First-principles data

rev-vdW-DF2 predicts that RuCl2(CO)3 adsorbed on Ru/Si-terminated CsCl-type RuSi(110) precovered with 16.5 Ru per nm² (0.97 nm² surface supercell) (remark: the program warned about an electronic state; an adsorbed state may be short-lived; it may split as it lands) has a minimum Ru-Ru bond length between adsorbate and surface of 2.68 angstrom, a shortest C-Ru distance (adsorbate C, surface Ru) of 2.04 angstrom, a shortest O-Ru distance (adsorbate O, surface Ru) of 2.04 angstrom, a shortest Cl-Ru distance (adsorbate Cl, surface Ru) of 2.30 angstrom, a d$_{max}$(Ru-C) within the adsorbate of 2.02 angstrom and a d$_{max}$(C-O) within the adsorbate of 1.28 angstrom.